| Formula | System | Functional | Remark | out-of-plane separation Δz between the film's outermost cations and the electrode's terminating plane [Å] | out-of-plane buckling of the electrode's atomic layer adjacent to the film [Å] | Bader charge per unit area of the electrode half nearer the interface [e/nm²] | Mean Bader charge on the outermost nitrogen atoms of the film [e] | Greatest out-of-plane protrusion of the film's N atoms past its interfacial cation layer [Å] |
|---|---|---|---|---|---|---|---|---|
| a shorted capacitor of wurtzite Al0.67Sc0.33N (0001) between Pt(111) electrodes | 8 cation planes thick, ordered alloy with zigzag chains of the rarer cation, fcc Pt strained to fit the film, abrupt single-domain model, with Al in place of all the outermost cations at its top interface, polarized away from the top interface, at the interface that the polarization points toward | r²SCAN+rVV10 | not checked against measurements | 2.42 | 0.07 | -5.27 | -2.18 | -0.45 |